Calculated properties

DFT-HSE06 gives In and Y co-doped wurtzite AlN (8.33% and 8.33% of cation sites, respectively) (fully relaxed, single Al40In4Y4N48 SQS, single domain) (remark: not checked against measurements) an elastic constant C11 of 341 GPa, an elastic constant C12 of 138 GPa, an elastic constant C13 of 113 GPa, an elastic constant C33 of 324 GPa and an elastic constant C44 of 100 GPa. DFT (LDA) gives La-doped, O-deficient tetragonal HfO2 (P42/nmc) with La on 6.25% of cation sites and compensating vacancies on 1.56% of O sites (in-plane lattice fixed to the polar phase's (111) plane at 0% biaxial strain, most stable orientation of this phase, one Hf30La2O63 special quasirandom structure) (remark: not checked against measurements; the tetragonal cell is distorted, and is tetragonal only on average) a mean optical permittivity of 5.14. r2SCAN-D4//PBE0-D3(BJ) predicts that the gas-phase reaction [AlCl2(OtBu)]2 → 2 AlCl2(OtBu) (remark: not checked against measurements) has a dissociation enthalpy at 298 K of 310.7 kJ/mol. r2SCAN + T-matrix and Boltzmann transport predicts that Cl_As in zincblende GaAs (space group No. 216) (neutral, Cl relaxed off-center, defect concentration 1 × 10²⁰ cm⁻³) (remark: this method missed its lab check; rough, as an atom is too loosely held to be harmonic) has a lattice thermal conductivity at 300 K (free paths limited by boundaries to 20 nm) of 4.55 W/(m K), a lattice thermal conductivity at 300 K (free paths limited by boundaries to 100 nm) of 7.13 W/(m K) and a lattice thermal conductivity at 300 K (free paths limited by boundaries to 1000 nm) of 9.38 W/(m K).